With HSE06 ΔSCF on r2SCAN+rVV10 geometries, we obtain for a C atom (bonded to 2 H, O and C; one of 4 alike) of intact adsorbed Si(OEt)4 on pristine (001) facet of m-HfO$_{2}$ (surface concentration Γ = 0.95 nm⁻²) (remark: not checked against measurements; the surface is metastable, as it has a lower form; partly dissociated, with a bond stretched by over 18%; at best metastable, as a reacted form is lower) a core-level C 1s binding-energy shift relative to C bonded to 2 H, O and C in gaseous Si(OEt)4 of -0.03 eV.